Calculated properties

Calculations on SrHfZn4 in P6/mmm with r2SCAN yield a worst-axis ρ_0λ of 50.9 ×10⁻¹⁶ Ω m². With r2SCAN, we obtain for Hf3ZrMn2 in P4/mmm a worst-axis ρ_0λ of 31.0 ×10⁻¹⁶ Ω m². Calculations on Ba₃Mg₄Ge₄ in Immm with r2SCAN yield a worst-axis ρ_0λ of 996 ×10⁻¹⁶ Ω m². Calculations on SrPt in P6₃/mmc with r2SCAN yield a worst-axis ρ_0λ of 49.6 ×10⁻¹⁶ Ω m². Calculations on ordered Hf₀.₅Ti₀.₅Al in P4/mmm with r2SCAN yield a worst-axis ρ_0λ of 11.2 ×10⁻¹⁶ Ω m². With r2SCAN, we obtain for ScMgSn₃ in Pbcm a worst-axis ρ_0λ of 24.9 ×10⁻¹⁶ Ω m². With r2SCAN, we obtain for Sr2Pt3ZnGe4 in P-4m2 a worst-axis ρ_0λ of 25.5 ×10⁻¹⁶ Ω m². Calculations on Hf₂In₃ in Fdd2 with r2SCAN yield a worst-axis ρ_0λ of 29.2 ×10⁻¹⁶ Ω m². With r2SCAN, we obtain for CaYCuAu in Amm2 a worst-axis ρ_0λ of 27.1 ×10⁻¹⁶ Ω m². With r2SCAN, we obtain for Hf₅Ru₄Zn in P4/mmm a worst-axis ρ_0λ of 64.4 ×10⁻¹⁶ Ω m². With r2SCAN, we obtain for Sr₄Pd₂Au in Cm a worst-axis ρ_0λ of 59.7 ×10⁻¹⁶ Ω m². With r2SCAN, we obtain for Ta₄FeC₂ in Cmcm a worst-axis ρ_0λ of 26.0 ×10⁻¹⁶ Ω m² and a spin polarization of the current of 11 %. With r2SCAN, we obtain for Zr₃Ni₇P₄ in C2/m a worst-axis ρ_0λ of 39.6 ×10⁻¹⁶ Ω m². With r2SCAN, we obtain for Cu3Ag in P4/nmm a worst-axis ρ_0λ of 8.55 ×10⁻¹⁶ Ω m². With r2SCAN, we obtain for Mn2Pt9Sn in P4/mmm a worst-axis ρ_0λ of 14.8 ×10⁻¹⁶ Ω m² and a spin polarization of the current of 22 %. Calculations on La₂Rh₃PtSi₄ in P4̄m2 with r2SCAN yield a worst-axis ρ_0λ of 55.0 ×10⁻¹⁶ Ω m². With r2SCAN, we obtain for Ag₄In₃ in I4/mmm a worst-axis ρ_0λ of 15.4 ×10⁻¹⁶ Ω m². With r2SCAN, we obtain for TaVNi₁₄ in P4/mmm a worst-axis ρ_0λ of 27.6 ×10⁻¹⁶ Ω m² and a spin polarization of the current of 24 %. With r2SCAN, we obtain for Ni₂SnBi in Pmmn a worst-axis ρ_0λ of 16.6 ×10⁻¹⁶ Ω m². Calculations on La₂MnPd₄Ge₃ in P4̄m2 with r2SCAN yield a worst-axis ρ_0λ of 61.6 ×10⁻¹⁶ Ω m². With r2SCAN, we obtain for Sc₂IrGa₅ in I4/mmm a worst-axis ρ_0λ of 12.5 ×10⁻¹⁶ Ω m². Calculations on Sc₈Ga₂Si in C2/m with r2SCAN yield a worst-axis ρ_0λ of 45.5 ×10⁻¹⁶ Ω m² and a spin polarization of the current of -13 %. Calculations on Y2Ni3AgSi4 in P-4m2 with r2SCAN yield a worst-axis ρ_0λ of 20.8 ×10⁻¹⁶ Ω m². With r2SCAN, we obtain for TiNiGa in P-62m a worst-axis ρ_0λ of 227 ×10⁻¹⁶ Ω m². With r2SCAN, we obtain for Y₃Cu₂ in P4/mbm a worst-axis ρ_0λ of 19.2 ×10⁻¹⁶ Ω m². With r2SCAN, we obtain for CaLaPd in P2₁/c a worst-axis ρ_0λ of 29.0 ×10⁻¹⁶ Ω m². With r2SCAN, we obtain for ThNi2B2C in I4/mmm a worst-axis ρ_0λ of 12.0 ×10⁻¹⁶ Ω m². With r2SCAN, we obtain for Mg₂TiRh₄Sn in P4/mmm a worst-axis ρ_0λ of 26.2 ×10⁻¹⁶ Ω m². Calculations on Y₃ScSn₂ in Ibam with r2SCAN yield a worst-axis ρ_0λ of 44.7 ×10⁻¹⁶ Ω m² and a spin polarization of the current of -7 %. Calculations on Y₅Ag₂Si₂ in Cmce with r2SCAN yield a worst-axis ρ_0λ of 58.5 ×10⁻¹⁶ Ω m². With r2SCAN, we obtain for Sc₁₂Co₅Sn in Immm a worst-axis ρ_0λ of 51.3 ×10⁻¹⁶ Ω m² and a spin polarization of the current of 9 %. Calculations on Pd₈Al₂Sb in C2/m with r2SCAN yield a worst-axis ρ_0λ of 15.5 ×10⁻¹⁶ Ω m².